Simulation summary

compound; space group; case; method; remark; result
gas-phase reaction AlCl3(NH3) → AlCl3 + NH3; -; -; r2SCAN-D4//PBE0-D3(BJ); this method missed its lab check; reaction enthalpy for bond cleavage at 298 K 157.4 kJ mol⁻¹
Al3Ta; I4/mmm, #139; D022 structure; GGA-PBEsol; not checked against measurements; "Schottky formation energy per f.u. (isolated vacancies) 6.08 eV; antisite pair formation energy (non-interacting defects) 3.52 eV; E_f(V_Al + Al_i) at infinite separation 5.68 eV; E_f(V_Ta + Ta_i) at infinite separation 8.09 eV"